crystal, space group, system, functional, remark, result
Pb4SnS4Se, "Cm, #8", -, PBEsol, without LO-TO splitting, highest-frequency Γ mode without LO–TO splitting 215 cm^-1
RbH3O2, "Cmc21, #36", "K dopant on a Rb site, 1/6 substitution", PET-MAD-S 1.6 (machine-learned potential), -, substitution energy E_sub -0.03 eV
NiAs-type MgTe, "P63/mmc, #194", "Ca dopant on a Mg site, 1/24 substitution", r2SCAN, -, lattice constant a 4.218 Å; unit-cell edge length c 6.904 Å; average distance from the dopant site to its 6 nearest neighbors 3.083 Å; relative variation of the volume per atom 1.057 %
(10-11) Ti2Au2C surface, "R-3m, #166", 10.5 Å thick layer, PBEsol, -, mean density of states in a window of roughly ±0.2 eV centred on EF 0.549 states/eV per atom
Sr2Pd4ZnSi3, "P-4m2, #115", "Sb dopant on a Si site (4-fold site), 1/12 substitution", PBEsol, -, mean density of states in a window of roughly ±0.4 eV centred on EF 0.492 states/eV per atom
chalcopyrite CuGaSe2, I-42d, "V substituting for Cu, 1 in 10", r²SCAN+D3(BJ)-ATM, -, total spin moment per cell 3.926 Bohr magnetons; max. atomic spin moment ms 2.776 Bohr magnetons
L12 Pt3Sn, "Pm-3m, #221", "Al dopant on a Sn site, 1/8 substitution", r²SCAN-L, -, mean density of states in a window of roughly ±0.4 eV centred on EF 0.375 states/eV per atom
(010) Ni3AgSn2Bi surface, "Cm, #8", 4.2 Å thick layer, r2SCAN, -, specific surface energy 0.87 J/m^2
(100) UPTe surface, "I4/mmm, #139", 4.0 Å thick layer, r2SCAN, -, WF 4.72 eV
MgHfNi2Bi2, "Fdd2, #43", "neutral Hf interstitial, 24-atom supercell, elemental reference states", PBEsol, doubtful, E_f 2.74 eV
LiSO3F, C2/m, "Ni substituting for Li, 1 in 8", r²SCAN+rVV10, -, lattice constant a 8.634 Å; unit-cell parameter b 7.486 Å; unit-cell edge length c 4.643 Å; average distance from the dopant site to its 4 nearest neighbors 2.033 Å; relative variation of the volume per atom 2.446 %
Mg6Ir2Rh, -, "thin (0001)-oriented layer, thickness: approx. 8 Å, indexing: ordered cell, substitution: Hg for outermost Mg", PBEsol, -, WF 4.24 eV
MgCdZnS3, Imm2, "(100) surface, 7.9 Å film", PBEsol, -, calculated minimum direct band gap 2.203 eV
NaHgPS4, I-4, "(100) surface, 6.3 Å film", LDA, -, electron affinity 3.53 eV
BaMg6Ag2, "P4/mmm, #123", -, r2SCAN, -, lattice constant a 4.656 Å; unit-cell edge length c 10.33 Å
(111) Hf6In2S surface, "Fm-3m, #225", 21.0 Å thick layer, PBEsol, -, WF 4.09 eV
(10-10) MnNi3Zn2 surface, "P-3m1, #164", 10.4 Å thick layer, HSE12, -, calculated energy gap 0.00 eV
RbMgCrF6, "P312, #149", -, HSE06, -, E_f -3.28 eV per atom
HfGe2SiO8, Immm, -, WC, -, harmonic mean of the directional hole effective masses 1.573 m₀
(11-20) ordered ScTe0.5S0.5 surface, "P63/mmc, #194", 7.6 Å thick layer, MACE-MPA-0 (machine-learned potential), -, specific surface energy 0.77 J/m^2
Ti4WC4N, R-3m, "P substituting for N, 1 in 4", r2SCAN, -, mean density of states in a window of roughly ±0.4 eV centred on EF 0.316 states/eV per atom
Fr2GeP2, Ibam, -, PBEsol, -, E_f -0.36 eV per atom
Mg8LaSb6, "R-3, #148", "As dopant on a Sb site, 1/12 substitution", HSE06, -, mean density of states in a window of roughly ±0.4 eV centred on EF 0.196 states/eV per atom
MoSTe, "Pmmn, #59", -, rVV10, -, mean atomic volume 22.9 Å³/atom
MgPb3SnS5, "Cm, #8", "In dopant on a Pb site (site 2 of 3), 1/9 substitution", LDA, -, calculated energy gap between occupied and unoccupied states 0.000 eV
(110) TiIrCoSi surface, "F-43m, #216", 8.3 Å thick layer, HSE12s, not the ground state; doubtful: this k-mesh is coarse for a metal, WF 4.31 eV
(001) MgZn2 surface, "C2/c, #15", 12.1 Å thick layer, r2SCAN, -, specific surface energy 0.52 J/m^2
(100) MnFeAl2 surface, "I-4m2, #119", 5.4 Å thick layer, r2SCAN, -, mean density of states in a window of roughly ±0.2 eV centred on EF 0.478 states/eV per atom; near-EF spin polarization -7.50 %; max. atomic spin moment ms 3.716 Bohr magnetons
TaTe5, Cmcm, -, HSE06+D3(BJ), doubtful: it includes the strain energy of another functional's geometry, E_f -0.16 eV per atom
TiNi9Zn2, "P4/mmm, #123", "neutral vacancy on the Zn sublattice, 48-atom simulation cell", r²SCAN+rVV10, -, mean density of states in a window of roughly ±0.4 eV centred on EF 0.763 states/eV per atom; near-EF spin polarization -54.92 %; max. atomic spin moment ms 0.608 Bohr magnetons
Mn3Fe3Ni4, P4/mmm, "(110) surface, 5.2 Å film", r2SCAN, -, magnetic moment 2.34 μB/atom
Ti2CrMnO8, "Cm, #8", -, PBEsol, -, mean atomic volume 11.2 Å³/atom